Q: What does ωB97M-V//ωB97X-D3(BJ) give for the gas-phase dissociative electron attachment e⁻ + SiMe2(OtBu) → SiMe(OtBu) + CH3⁻ (remark: not checked against measurements)?
A: The thermochemical threshold E_th(0 K) is 2.04 eV.

Task: estimate the HSE06 on r²SCAN geometries result for an O atom (bonded to 1 In and 3 Zn; 2.98 Å from the defect) at an O vacancy (charge +2; the missing O was bonded to 1 In, 1 Ga and 1 Zn; nearest metals Zn at 2.3 Å, Zn at 2.8 Å, Ga at 3.0 Å, Ga at 3.0 Å and In at 3.2 Å) in amorphous InGaZnO4 quenched at 3 K/ps (remark: such values missed their lab check; a learned potential made the glass).
Answer: ¹⁷O quadrupolar coupling constant C_Q -3.04 MHz

Q: What does optB88-vdW//rev-vdW-DF2 give for the surface reaction AlH2(CH3)_ads → AlH2_ads + CH3_ads at the Al/Ir-terminated (110) surface of IrAl (remark: the same calculation in rev-vdW-DF2 missed its lab check; a bond is so stretched that an adsorbate may be little more than its pieces; the barrier may be far too high, as the path may not begin at the reactant's lowest pose)?
A: The activation barrier relative to the adsorbed reactant is 1.34 eV.

Q: What does HSE06 on r²SCAN+rVV10 geometries give for ZrO2 with the monoclinic P21/c structure and 6.25% cationic substitution by Si (stress-free, one quasi-random Zr30Si2O64 cell) (remark: not checked against measurements)?
A: The calculated band gap E_g (counting any defect levels) is 5.4 eV.